DFT (PBEsol) predicts that CsRbMg2Bi2 intermetallic (P4mm) has a harmonic average of the effective mass of holes over crystal directions of 0.384 m_0, an arithmetic mean of the Voigt and Reuss shear moduli of 11.10 GPa, a modulus of elasticity (Hill average) of 27.61 GPa, a c11 of 43.75 GPa and a c12 of 6.77 GPa.
DFT (PBEsol) predicts that Sc3Zn4Si2 (scandium zinc silicide) (P-62m) has a c33 of 186.1 GPa, a c44 of 97.94 GPa, an isotropic Poisson ratio (VRH) of 0.202, a polycrystalline longitudinal elastic wave velocity vl of 6.330 km/s, a transverse acoustic velocity vT in polycrystalline form of 3.870 km/s and a Debye temperature derived from elastic moduli of 504.4 K.
DFT-LDA gives Ag2Cd2I3Cl3 (Cm) a heat of formation of -0.80 eV per atom.
Measurements on unstrained ZrSe2 (P-3m1) find a density of 5.47 g/cm³. HSE06+D3 predicts that zirconium(IV) selenide (R-3m) ((0001) in-plane biaxial strain of -0.75%) has a unit-cell parameter a of 3.748 angstrom, a cell parameter along the c axis of 19.53 angstrom, a mass per unit volume of 5.225 g/cm3, a ⟨dNN⟩ of 2.678 angstrom, a shortest Zr–X distance (X in the first shell) of 2.678 angstrom and a distance from Zr to its farthest first-shell neighbor of 2.678 angstrom.